Calculated properties

harmonic transition-state theory on r²SCAN+rVV10//rev-vdW-DF2 gives the reaction MoO2(acac)2* → MoO2(acac)* + acac* on Mo(110) precovered with 1.1 acac per nm² (1.75 nm² cell, acac: acetylacetonate) (remark: the same calculation in rev-vdW-DF2 missed its lab check on clean surfaces' barriers; the barrier may be far too high, as the path may not begin at the reactant's lowest pose; the search may have missed a lower arrangement of the layer; may be too fast, as any rise to the separated fragments isn't counted) a log10 of the probability of reaction per impinging gas molecule at 300 °C, provided the layer does not block it of 0.0. binary-encounter-Bethe (BEB) theory on Hartree-Fock orbitals with an ωB97M-V threshold predicts that gaseous SrF2 (name: strontium difluoride) (remark: this method missed its lab check) has a maximum total electron ionization cross section σ_max of 5.64 Å². r²SCAN predicts that interstitial Li in cubic SrTiO3 [Pm-3m] has a nearest-neighbour distance d_NN of Li (neighbour: O), charge +1 of 1.88 Å. r²SCAN predicts that an O atom (bonded to 3 Ga at 1.83 to 1.91 Å) (the 2nd highest in coupling of 5 such) in amorphous Ga2O3 (defect-free, quenched sample 5) (remark: such values missed their lab check; a learned potential made the glass) has a C_Q (e²qQ/h) of ¹⁷O of 6.19 MHz and a η_Q of 0.15. HSE06 on r²SCAN geometries gives an O atom (bonded to 2 In and 1 Ga; 2.70 Å from the defect) at interstitial H (charge -1; as H on metal; nearest metals Ga at 1.6 Å, In at 2.3 Å, In at 2.9 Å, In at 3.5 Å and In at 3.6 Å) in amorphous oxide of In and Ga in the atomic ratio 2:1 (remark: such values missed their lab check; a learned potential made the glass; usually not the lowest form at this charge; includes a lasting rearrangement of the glass) a C_Q (e²qQ/h) of ¹⁷O of 5.97 MHz. PW6B95-D3(BJ)//ωB97X-D3(BJ) predicts that the homogeneous gas reaction Pt(CH3)2(CO)2 + SiHCl → Pt(SiHClCH3)(CH3)(CO)2 (bond insertion) (remark: the same calculation in ωB97M-V missed its lab check on transition metals' reaction enthalpies) has an enthalpy of reaction at 298 K of -290.0 kJ/mol. r²SCAN gives a Ge monovacancy in the vicinity of the Si0.75Ge0.25(110)/SiO2 interface with Si0.75Ge0.25 epitaxially strained to Si (6.8 Å into the Si0.75Ge0.25 from interface 1, at a site bonded to 1 Ge + 3 Si) (remark: one site in one model; one charge is only metastable; the defect moves or rebonds away from this site; the same calculation in HSE06 missed its lab check) an energy of the -2/-3 transition level relative to the valence-band edge of Si0.75Ge0.25 of 1.01 eV. r²SCAN (VASP) predicts that nitrogen on a germanium site at a coherent twin boundary (CTB) on (111) in Ge [Fd-3m, #227] (charge 0, with its carrier, as in a heavily doped crystal, relative to its site in the bulk) (remark: not checked against measurements) has an E_seg (hexagonal stacking, 1.2 Å from the fault midplane) of -0.011 eV, an E_site at d = 2.1 Å from the fault center (cubic layer) of -0.053 eV, an E_site at d = 4.5 Å from the fault center (cubic layer) of 0.011 eV and an E_site at d = 5.3 Å from the fault center (cubic layer) of -0.005 eV. rev-vdW-DF2 gives an ordered monolayer of the carboxylic acid C7H6O2 (R-COOH → RCOO* + ½ H2, R = phenyl) on pristine Al(111) (4.15 molecules per nm², 2 per cell) (remark: not checked against measurements) a bare-substrate work function of 4.23 eV. r²SCAN+rVV10//rev-vdW-DF2 gives the conversion of adsorbed HfNCl3 and adsorbed hydrogen into adsorbed HfNCl2 and adsorbed HCl on Hf/N-terminated HfN(100) (remark: the same calculation in rev-vdW-DF2 missed its lab check; freeing the products takes more than this barrier; a much lower path may exist; the path's real top is probably higher; only an estimate, as no saddle converged; a reactant or product has no intact minimum) a reaction barrier referenced to the separately adsorbed reactants of 3.13 eV. r²SCAN gives Au on Si's site in 3C-SiC [F-43m] (net spin 1 μB at charge +2 and 2 μB at charge +1) (remark: one charge would lose its carrier to a band; such values missed their lab check) an emission bandwidth at 0 K for electron capture by a center of charge +2 of 0.29 eV. r²SCAN+rVV10 gives the band of the S-O stretch of O bonded to S (one mode per cell) at the reacting site after the step OH* + MeSO3H → O3SMe* + H2O on hydroxylated monoclinic HfO2(-111) slab carrying 2.3 bridging and 2.3 terminal OH groups per square nanometer (1.3 nm² cell) (remark: not checked against measurements; the product may have lower forms) a per-cell infrared absorption intensity for light polarized normal to the surface of 30 km/mol. RPBE//rev-vdW-DF2 gives the reaction Ru(tmm)(CO)3* → Ru(CO)3* + tmm* on Ru(0001) precovered with 7.5 CO per nm² (1.59 nm² cell, tmm: trimethylenemethane) (remark: a lower path may have been missed; only an estimate, as no saddle converged) a transition-state energy referenced to the vapor-phase reactant of 2.72 eV. GGA-PBEsol predicts that diffusion of the pair of substitutional Sn and a vacancy on Cu sites along the (211) twin boundary in θ-CuAl2 (remark: not checked against measurements; the defect's lowest form includes an antisite, and might come apart; a path might leave an antisite behind; a lower path may exist) has a migration barrier along [01-1] of 1.65 eV, a migration barrier in the plane, perpendicular to [01-1] of 1.65 eV, a migration barrier along the easiest direction, referenced to bulk of 0.20 eV and a migration barrier in the easiest direction minus the bulk's, plus the segregation energy of -0.41 eV. PBEsol on HSE06 geometries gives F on O's site next to Ga on Hf's site in HfZrO4 [Pc] (polar orthorhombic phase, Hf and Zr in alternate (001) planes, charge -1, spin 1/2, on the O site with 2 Hf and 1 Zr at a mean 2.11 Å, about C1 symmetry, nucleus: Zr with 7 O at 2.01 to 2.30 Å, 3.45 Å from the atom with the most spin) (remark: this charge is never the stable one; the sign means little, as η is near 1) a quadrupole interaction constant eQV_zz/h for zirconium-91 of 25.5 MHz. rev-vdW-DF2 predicts that an ordered monolayer of the thiol C18H38S (R-SH → RS* + ½ H2, R = octadecyl) on clean θ-TaN(0001) slab terminated in Ta (4.48 molecules per nm², 1 per cell) (remark: this kind of calculation missed its lab check; such tilts were far too large) has an angle between the chain axis and the surface normal of 41 deg. HSE06 on r²SCAN geometries predicts that an H atom (neighbours Zn at 1.61 Å (which has 3 O), Ga at 1.90 Å (5 O); nearest O at 2.55 and 2.55 Å) at an O vacancy with one H 2.2 Å away (charge -1; as H on metal; the missing O was bonded to 1 In, 1 Ga and 1 Zn; the metals nearest to the vacant site are In at 1.6 Å, Ga at 1.7 Å, Zn at 2.5 Å, Zn at 2.7 Å and Ga at 3.7 Å) in amorphous InGaZnO4 (remark: such values missed their lab check, which had only other elements; a learned potential made the glass; metals trap two of the electrons, and in HSE06 such forms are almost never as stable as charge +1) has a ²H quadrupole coupling C_Q (eQV_zz/h) of 0.063 MHz and a η_Q of 0.33. r²SCAN gives Bi substituted at the Mo position in non-crystalline MoN (mean over sites) (remark: not checked against measurements; a learned potential made the glass) a substitution energy relative to bulk Bi and bulk Mo of 4.35 eV. PBE0-D3(BJ)/SMD//B3LYP-D4 gives the aqueous cleavage of the Ge-N bond of GeF3-NH2 (a cluster model of the oxidised surface of a nitride of Ge) by HF with H3O⁺ (3 further explicit waters, etchant at 1 mol/L, its parts already together, associative path) (remark: this method missed its lab check) a ΔG(separated reactants → TS4) at 25 °C (H transfer with Ge–N bond breaking) of 20.0 kJ/mol and a ΔG(separated reactants → product complex) at 25 °C of -100.6 kJ/mol. r²SCAN+rVV10//rev-vdW-DF2 gives the reaction SiH4* → SiH3* + H* on Si-terminated NbSi2(10-12) precovered with 16.9 Nb per nm² (1.53 nm² cell) (remark: the same calculation in rev-vdW-DF2 missed its lab check on clean surfaces' barriers; the surface itself rearranges; counts from the reactant's rearranged layer; the layer is metastable) a transition-state energy referenced to the vapor-phase reactant of -2.54 eV. HSE gives an O vacancy holding one H (charge 0; as H on metal; the missing O was bonded to 2 Ga and 2 Zn; nearest metals Ga at 1.8 Å, Zn at 1.8 Å, Zn at 2.5 Å, Ga at 2.6 Å and Zn at 3.3 Å) in amorphous indium gallium zinc oxide with an atomic ratio of In:Ga:Zn = 1:1:4 (remark: not checked against measurements; a learned potential made the glass; it may ionize in a larger cell) an E_q − ½(E_(q−1) + E_(q+1)) (> 0: charge state q never stable) of 0.86 eV. ωB97M-V/SMD//B3LYP-D4 gives the cleavage of the Al–N bond by H2SO4 in water for the Al(OH)2(H2O)-NHAl(OH)2(H2O) cluster model of AlN (3 further explicit waters, etchant at 1 mol/L, its parts already together, a path on which the metal first binds the new group) (remark: this method missed its lab check; includes the metal's uptake of water; the metal may hold too few waters; forms with a further bridge, which can be much lower, were left out) an electronic complexation energy (reactant complex minus separated reactants) of -165.0 kJ/mol, a TS1 electronic energy relative to the free reactants (Al-O bond forms) of -132.3 kJ/mol, an E_elec(TS2, Al–N breaking and H transfer) − E_elec(separated reactants) of -92.2 kJ/mol and an E_elec(PC) rel. to isolated reactants of -221.6 kJ/mol. RPBE ΔSCF on r²SCAN+rVV10 geometries gives a Si atom (bonded to 2 N and 2 C) of intact adsorbed SiMe2(NMe2)2 on pristine Cu(100) (coverage 0.99 per nm²) (remark: its lab check passed, but had no case like this; the hole is probably overscreened in this small cell) a Si 2p3/2 binding energy (referenced to the Fermi level, calibrated to one measured line) of 101.95 eV. r²SCAN ΔSCF on r²SCAN+rVV10 geometries predicts that an Al atom (in C4H10AlO3; bonded to 2 C and O, and to 2 O of the surface) of the adsorbed product of the step O-AlEt2* + O3 → O-AlEt(CH2CH2-OOOH)* (earlier: AlEt3 monomer binds at O-H and loses Et as C2H6) on hydroxylated α-Al2O3(0001) surface with 15.3 bridging OH groups per nm² (coverage 0.73 per nm²) (remark: its lab check passed, but had no case like this; its calibration, in a metal, may not carry over; the product may have lower forms) has an Al 2p3/2 BE (vs. E_vac of the adsorbate-free surface, one-point calibration to experiment) of 77.21 eV. ωB97M-V//ωB97X-D3(BJ) predicts that gaseous YCp2(SiH3) (name: bis(cyclopentadienyl)(silyl)yttrium) (remark: not checked against measurements) has a first vertical ionization energy of 7.71 eV, an adiabatic ionisation potential (AIP) for forming the rearranged cation of 7.02 eV, a vertical electron affinity of 0.35 eV, an adiabatic electron affinity of 0.51 eV and a vertical electron detachment energy of the anion of 0.56 eV. r²SCAN predicts that an In atom (bonded to 5 O and 1 H; to 6 O without the defect; 1.85 Å from the defect) at an O vacancy with one H 2.9 Å away (charge -1; as H on metal; the missing O was bonded to 2 In, 1 Ga and 1 Zn; the metals nearest to the vacant site are In at 1.4 Å, Ga at 1.7 Å, In at 2.5 Å, Zn at 2.5 Å and In at 3.6 Å) in amorphous indium gallium zinc oxide with an atomic ratio of In:Ga:Zn = 3:1:1 (remark: such values missed their lab check, which had only other elements; a learned potential made the glass; metals trap two of the electrons, and in HSE06 such forms are almost never as stable as charge +1) has a C_Q(¹¹⁵In) of 187 MHz and a η_Q of 0.32. r²SCAN+rVV10 gives a silver atom occupying an aluminum lattice site in ordered In0.75Al0.25As [P-43m, #215] (an ordered alloy) (remark: the spin is unsure) a number of unpaired electrons per defect of charge -1 of 1, a number of unpaired electrons per defect of charge -2 of 0.0 and a local magnetic moment on the Ag atom in charge state -1, within its PAW sphere of 0.12 μB. PBEsol ΔSCF on HSE06 geometries predicts that an N atom (bonded to 2 Si at 1.66 to 1.69 Å with an angle of 138°; 3.5 Å from the defect's centre; 0.3 Å into the Si from the interface) at an N vacancy (charge -1; 3.2 Å into the amorphous Si2N2O from the interface) in a stack of Si(001)–Si2N2O interface (remark: atoms' shifts narrowly missed their lab check; one small model of the interface) has a XPS binding-energy shift of N 1s from the same atom's defect-free value of -2.29 eV, a ΔE_B^initial(N 1s) vs. the same atom without the defect of -1.92 eV and a core-hole screening contribution to the N 1s shift with respect to the same atom in the absence of the defect of -0.37 eV. harmonic transition-state theory on r²SCAN+rVV10//rev-vdW-DF2 gives the reaction SiH3CH3* → CH3* + SiH3* on Si-terminated TaSi2(10-12) precovered with 3.9 N(CH3)2 per nm² (1.53 nm² cell) (remark: the same calculation in rev-vdW-DF2 missed its lab check on clean surfaces' barriers; the surface itself rearranges; the layer rearranges into a higher form than its reference, and a lower one may exist; only an estimate, as no saddle converged) a log10 of the site-normalized backward rate constant in s⁻¹ at unit coverages, 300 °C of -7.9. B3LYP-D4/C-PCM predicts that the TS1 structure for attack of HBr on GaCl2(H2O)-AsH2 (a molecular model of GaAs) leading to Ga–As cleavage in water (3 further explicit waters, etchant at 1 mol/L, its parts already together, a path on which the metal first binds the new group; at this point: Ga-Br forms, Ga-O breaks and H transfer) has a Ga–As(leaving group) distance of 2.442 Å, an imaginary frequency magnitude of 42 cm-1, a r(Ga–Br, forming) of 2.636 Å and an angle between the forming bond and the leaving-group bond of 99 deg. r²SCAN on r²SCAN+rVV10 geometries gives the reaction La-O + H2O → La-OH + H-O of one molecule with one La-O bond in amorphous La2O3 (at one 2.34 Å bond picked as typical, with the attacked La bonded to 7 O, and the leaving O to 4 La at angles of 96°, 102° and 102° to the bond) (remark: barely checked against measurements; a learned potential made the glass; other bonds change too; probably about 0.2 eV too low, to judge by coupled cluster on molecules; the search is unsure in glasses with a metal; the attacked bond doesn't fully break) a barrier height ΔE‡ relative to the infinitely separated molecule and glass of 0.45 eV. harmonic transition-state theory on r²SCAN+rVV10//rev-vdW-DF2 predicts that the reaction Zr(CH3CH(CH2)CH3)Br3* → Zr(CH3C(CH2)CH3)Br3* + H* on Al-terminated D023-ZrAl3(110) (remark: the same calculation in rev-vdW-DF2 missed its lab check on barriers; the barrier may be too low, as DFT didn't follow the whole path) has a decadic logarithm of the forward rate coefficient in s⁻¹ at 200 °C of 8.4, a decadic logarithm of the forward rate coefficient in s⁻¹ at 300 °C of 9.2, a decadic logarithm of the forward rate coefficient in s⁻¹ at 400 °C of 9.8 and a log10 of the site-normalized backward rate constant in s⁻¹ at unit coverages, 300 °C of 8.7.